First-principles data

Q: What does HSE06 at r2SCAN's lattice give for a complex of B on the Ga site and the N self-interstitial in Ga1 N1 (charge +3, Cs symmetry)?
A: The mean distance from N to 2 N neighbours (for the defect's N) is 1.305 Å and the mean distance from B to 3 N neighbours (for the defect's B) is 1.462 Å.